When La₂H₅ (I4₁/amd, tetragonal) (DFT-r2SCAN optimised crystal structure) is calculated with r²SCAN + SOC, the areal ballistic conductance for transport normal to the (001) plane is 0.229 ×10¹⁵ S/m², the areal ballistic conductance for transport normal to the (100) plane is 0.156 ×10¹⁵ S/m², the areal ballistic conductance for transport normal to the (110) plane is 0.147 ×10¹⁵ S/m², the areal ballistic conductance for transport normal to the (101) plane is 0.184 ×10¹⁵ S/m² and the areal ballistic conductance for transport normal to the (111) plane is 0.169 ×10¹⁵ S/m².
We ran DFT (LDA) on Ti-substituted HfO₂ (monoclinic, P21/c) with a Ti cation fraction of 12.5% (epitaxially strained to the (111) plane of the polar phase at +2% biaxial strain, in its own lowest-energy orientation, single Hf₂₈Ti₄O₆₄ SQS) (remark: not checked against measurements) and found that its orientationally averaged static dielectric constant, clamped cell is 21.0, its static κ normal to the film at fixed strain, with the long axis about 55° and the 2-fold axis about 55° off the film normal and the normal in the obtuse angle is 22.2, its average ion-clamped dielectric constant ε∞ is 5.46, its smallest principal value of εr^S (static) is 16.5, its middle eigenvalue of the static dielectric tensor at fixed strain is 23.3 and its largest principal static relative permittivity ε^S is 23.3.
We ran DFT-r2SCAN on heavily Ga-doped Si₃Ge (P-4m2) with 1.04% substitution on the Si sublattice (3.8×10²⁰ cm⁻³) (ordered alloy, periodic array of neutral dopants, site beside 2 Si and 2 Ge, at the undoped r2SCAN lattice, site symmetry mm2, no spin-orbit coupling) (remark: not checked against measurements; another form is close in energy, and other methods may prefer it) and found that its dopant scattering strength for holes 0.25 eV from the band edge at scattering vector 0.49 Å⁻¹, as rms matrix element times cell volume is 59 eV Å³.
When the gas-phase dissociative electron attachment e⁻ + Ru(EtCp)Me → Ru(EtCp) + CH3⁻ is calculated with r²SCAN-D4//ωB97X-D3(BJ) (remark: not checked against measurements), the 0 K thermochemical limit for the reaction is 3.07 eV.
We ran r²SCAN on r²SCAN+rVV10 geometries on the reaction Si-O + HF → Si-F + H-O of one molecule with one Si-O bond in Si₄₀O₇₀ model of amorphous SiOₓ with x = 1.75 (one representative site, d(Si–O) = 1.62 Å, ∠Si–O–Si = 125°, attacked Si bound to 4 O, leaving O to 2 Si) (remark: barely checked against measurements; the glass is a bond-switching model; probably about 0.2 eV too low, to judge by coupled cluster on molecules; the attacked bond doesn't fully break) and found that its E(TS) − E(free molecule) − E(empty glass) is 0.99 eV and its energy barrier relative to the most stable pre-reaction complex at the bond is 1.33 eV.
We ran r²SCAN+rVV10 on wurtzite Al₀.₆₇Sc₀.₃₃N containing 2.08 at.% gadolinium relative to total cations (zero external stress, random alloy modelled by one Al₃₁Sc₁₆GdN₄₈ SQS) (remark: not checked against measurements) and found that its cell length a is 3.278 angstrom and its c-axis lattice parameter is 5.005 angstrom.
When the surface reaction SiOCH₃* → CH₃O* + Si* on the Si-terminated NbSi₂(101̄2) surface is calculated with rev-vdW-DF2, the d(O–Si) at the transition state for the bond being cleaved is 1.89 angstrom, the rigid-slab imaginary frequency at the first-order saddle point, given as a positive number is 61 cm^-1, the transition-state net Bader charge of the adsorbate is -0.44 e and the zero-point energy correction to the forward activation energy is -0.02 eV.
We ran r²SCAN-D4//PBE0-D3(BJ) on the gas-phase reaction CH3CHCHN(CH3)CH3 → CH3N(CH3)CHCHCH2 + H (remark: not checked against measurements) and found that its molar reaction enthalpy at 298 K is 328.8 kJ mol⁻¹.
We ran r²SCAN+rVV10 on an isolated Cu atom adsorbed on Mo(110) covered by two pseudomorphic Ta overlayers (remark: the added element's arrangement is assumed) and found that its shortest interatomic distance to Ta at the top of the lowest hopping barrier is 2.52 angstrom, its transition-state height above the clean surface's topmost atom, for the lowest-barrier hop is 2.06 angstrom, its Bader charge in the transition state (TS) of the easiest hop is -0.34 e and its adatom local spin magnetic moment, magnitude, by Hirshfeld analysis at the saddle of the minimum-barrier hop is 0.00 μ_B.
We ran ωB97X-D3(BJ) on the reaction of PtCl₂(CO)₂ with HCOOH to form Pt(HCOO)Cl(CO)₂ and HCl in the gas phase and found that its ΔSr(T = 298 K, P = 1 bar) is -28.6 J/(mol K) and its ΔZPE of reaction is -10.3 kJ mol⁻¹.
We ran scalar-relativistic Hartree-Fock on an isolated neutral V–Re atom pair (lowest electronic state found, relative to the separated-atom limit) (remark: not checked against measurements) and found that its pair potential V(r) at r = 0.3 Å is 9605.6 eV, its pair potential V(r) at r = 0.35 Å is 6409.5 eV, its pair potential V(r) at r = 0.4 Å is 4368.4 eV, its pair potential V(r) at r = 0.45 Å is 3049.0 eV, its pair potential V(r) at r = 0.5 Å is 2185.3 eV and its pair potential V(r) at r = 0.6 Å is 1192.8 eV.
We ran scalar-relativistic MP2 on an isolated system of two neutral vanadium atoms (head-on approach along the lowest potential curve found, at the stated c.m. energy) (remark: not checked against measurements; far from CCSD(T), as second order isn't enough) and found that its classical turning point at 1 eV is 1.271 angstrom, its classical turning point at 3 eV is 1.244 angstrom, its classical turning point at 10 eV is 1.174 angstrom and its classical turning point at 30 eV is 1.061 angstrom.
We ran RPBE//r²SCAN+rVV10 on the reaction GeH2* → Ge* + H2(g) (elimination from an adsorbed fragment; the group's H leaves with one of its own H atoms) bridging neighbouring atoms of two dimers in one row (Ge and Ge) on otherwise clean Si(001)-(2×1) with a Ge top layer (2.36 nm² slab cell) (remark: not checked against measurements; other bonds change too; the surface rearranged as it relaxed) and found that its E_rxn to fully separated products is -0.07 eV, its reaction energy to the adsorbed products, before desorption is -0.05 eV and its E_des (product) is -0.01 eV.
We ran r²SCAN+rVV10 on the reaction Si-N + H2O → Si-OH + H-N of one molecule with one Si-N bond in silicon-rich amorphous SiN:H containing 13 at.% hydrogen (modeled as Si₅₂N₅₆H₁₆) (single typical site: bond length 1.71 Å, Si under attack with 4 N neighbors, departing N with 3 Si neighbors and angles to the bond of 105° and 117°) (remark: the glass is a bond-switching model; other bonds change too; the attacked bond doesn't fully break) and found that its zero-point energy correction to the reaction energy (relative to the free gas and the empty glass) is 0.15 eV.
We ran DD-PBE0 on HSE06 geometries on interstitial H in diamond cubic Si (charge 0, spin 1/2, about D3d symmetry, nucleus: Si with 4 Si at 2.36 Å, 6.64 Å from the atom with the most spin, mean of 2 alike) (remark: this charge is never the stable one; probably depends on the cell's size) and found that its integrated spin magnetization in the atom's Voronoi volume is 0.001 electrons.
We ran scalar-relativistic r²SCAN on an isolated pair of neutral S and Co atoms (lowest electronic state found, the interaction energy over the bare nuclei's repulsion) (remark: not checked against measurements; r2SCAN's free Co atom has a configuration that isn't the lowest in CCSD(T)) and found that its screening function Φ(R = 1.4 Å) is 0.00108, its screening function Φ(R = 1.5 Å) is 0.000222, its screening function Φ(R = 1.6 Å) is -0.000390 and its screening function Φ(R = 1.8 Å) is -0.00107.
We ran binary-encounter-Bethe (BEB) theory on Hartree-Fock orbitals with an ωB97M-V threshold on gaseous CH2FCF3 (name: 1,1,1,2-tetrafluoroethane) (remark: not checked against measurements; its ionization threshold is unsure) and found that its Maxwellian electron-impact ionization rate coefficient at Te = 2 eV is 1.3e-17 m³/s, its Maxwellian electron-impact ionization rate coefficient at Te = 3 eV is 2.2e-16 m³/s, its Maxwellian electron-impact ionization rate coefficient at Te = 5 eV is 2.8e-15 m³/s and its Maxwellian electron-impact ionization rate coefficient at Te = 10 eV is 2.5e-14 m³/s.
We ran DFT-r2SCAN on an O atom (neighbours Ga at 1.82 Å (which has 3 O), In at 2.09 Å (5 O), In at 2.14 Å (5 O); 3.21 Å from the defect) at an O vacancy holding one H (charge 0; as H on metal; the missing O was bonded to 1 Ga and 2 Zn; nearest metals Ga at 1.7 Å, Zn at 1.8 Å, Zn at 1.8 Å, In at 3.1 Å and Zn at 3.5 Å) in InGaZnO₄ (amorphous, low density, 5.24 g/cm³) (remark: not checked against measurements; a learned potential made the glass; it may ionize in a larger cell; this form is never the stable one in HSE06) and found that its ¹⁷O isotropic hyperfine coupling constant is -37.7 MHz, its smallest-magnitude ¹⁷O A-tensor principal component is -30.2 MHz, its intermediate-magnitude principal value of the ¹⁷O hyperfine tensor is -30.4 MHz and its largest-magnitude ¹⁷O A-tensor principal component is -52.5 MHz.
When a B vacancy in c-BAs (spin magnetic moments of 1 and 0 μB in charge states -2 and -3, respectively) is calculated with DFT-r2SCAN (remark: such values missed their lab check), the structural relaxation energy of the q = -2 state from the atomic positions of the q = -3 state is 0.09 eV, the Huang–Rhys factor in charge state -2, starting from the geometry of charge state -3 is 3.7, the effective phonon energy ħΩ in charge state -2, along the -2/-3 configuration coordinate is 23 meV, the structural relaxation energy of the q = -3 state from the atomic positions of the q = -2 state is 0.09 eV, the Huang–Rhys factor in charge state -3, starting from the geometry of charge state -2 is 3.9 and the effective phonon energy ħΩ in charge state -3, along the -2/-3 configuration coordinate is 23 meV.
We ran DFT-r2SCAN on Rh_Zr in a-Ni₅₀Zr₅₀ (site average) (remark: not checked against measurements; a learned potential made the glass; only 1 site gave a value; sites were chosen for an easy hop of the host's atom) and found that its energy gained on bringing a Zr vacancy from far away to a neighbouring site is -0.24 eV and its migration energy for exchange with a neighbouring Zr vacancy is 0.68 eV.
When the reaction WCl5 → WCl4* + Cl* on Co(0001) (clean surface) (lateral cell area: 0.84 nm²) is calculated with optB88-vdW//r²SCAN+rVV10 (remark: r2SCAN+rVV10 missed its lab check on barriers), the apparent barrier (transition state vs. separated reactants) is -3.59 eV.
We ran ωB97M-V/SMD//B3LYP-D4 with no outer waters on the aqueous species Bi(OH)₄⁻ (singlet, see-saw structure) and found that its Bi charge in Knizia's intrinsic atomic orbital scheme is 1.65 e, its average OH ligand charge (IAO) is -0.66 e and its highest IAO charge on any H atom is 0.374 e.
We ran rev-vdW-DF2 on the reaction RhCp(CO)2* → Rh(CO)2* + (Cp)* on Rh(111) precovered with 3.8 NH per nm² (1.57 nm² cell) (remark: this method missed its lab check on clean surfaces' barriers; DFT didn't follow the whole path) and found that its barrier height from the adsorbed reactant to the transition state is 0.48 eV and its ETS relative to the gas-phase reactant is -2.40 eV.
When a free-standing Hf₀.₅Zr₀.₅O₂ slab (parent phase: monoclinic P21/c, orientation: (100), cation layers: 6) (interleaved Hf and Zr planes, top and bottom surfaces each with 4 H₂O adsorbed per 27 Å² cell) is calculated with one-shot HSE06 on r²SCAN+rVV10 orbitals and geometries (remark: not checked against measurements; some molecules are loosely bound and turn easily; sensitive to the arrangement of H), the ΔIP vs. bare film (bulk VBM reference, mean of both surfaces) is -0.11 eV.
When the band of the rock of CH3 bonded to Si (mixed with the wag of SiH2 bonded to C and Ge; 2 modes per cell) at the reacting site after the step SiH3CH3(g) → SiH2CH3* + H* (at two bonded surface atoms (bare Ge and bare Ge)) on otherwise H-covered Ge(110) (1.4 nm² cell) is calculated with r²SCAN+rVV10 (remark: the product may have lower forms), the weight of the assigned motion in the band is 61 %.
When an isolated pair of neutral Ne and Co atoms (lowest electronic state found, spin-unrestricted) is calculated with scalar-relativistic CCSD(T) (remark: unlike r2SCAN's), the difference between the numbers of majority- and minority-spin electrons at 1.5 Å is 1.
When the Si impurity on the (111) surface of Cu (Fm3̄m, cubic) (Si adatom attached to the close-packed B-type step (triangular microfacet) of unreconstructed vicinal (332), terrace width 11.7 Å, one Si per 7.6 Å of step) is calculated with DFT-PBEsol (remark: converged only to about 0.04 eV), the work-function shift Δφ with respect to the clean surface is 0.15 eV.
When the aqueous cleavage of the Ge-N bond of Ge(OH)3-NHGeH3 (a cluster model of germanium oxynitride) by HCl (3 more waters included explicitly, 1 mol dm⁻³ etchant with its components already associated, proceeds associatively) is calculated with PBE0-D3(BJ)/SMD//B3LYP-D4 (remark: this method missed its lab check; the change with temperature is unreliable), the log10 of the pseudo-first-order Eyring rate constant per bond in s⁻¹ at 80 °C and 1 mol/L preassociated etchant is 6.6.
When randomly placed interstitial O atoms in NiSi2 (Fm-3m) (5.8 per 100 lattice sites) is calculated with DFT-PBEsol (remark: not fully relaxed), the d_min(O–O) is 2.48 angstrom, the smallest separation between any oxygen atom and its nearest nickel neighbour is 1.88 angstrom, the smallest separation between any oxygen atom and its nearest silicon neighbour is 1.65 angstrom, the d_min(Ni–Ni) is 3.33 angstrom, the smallest separation between any nickel atom and its nearest silicon neighbour is 2.13 angstrom and the d_min(Si–Si) is 2.31 angstrom.
We ran r²SCAN+rVV10//rev-vdW-DF2 on decomposition of adsorbed CH₃C(C)(CH₃)NH₂ to adsorbed CH₃C(C)CH₃ and adsorbed NH₂ on the Ir(111) surface (remark: not checked against measurements) and found that its reaction energy with each species adsorbed separately is -0.32 eV.
We ran r²SCAN on r²SCAN+rVV10 geometries on intact adsorbed pyrrole on uncovered (111) face of CoSi₂ with a terminal silicon–cobalt–silicon trilayer (coverage = 0.91/nm2) and found that its work function of the adsorbate-covered surface is 4.16 eV.
When Ca_Ag at the ISF on the (111) plane in Ag (Fm3̄m, cubic) is calculated with RPBE on rescaled r²SCAN geometries (VASP) (remark: not checked against measurements), the E_seg at the site nearest the fault plane, negative for binding is -0.022 eV.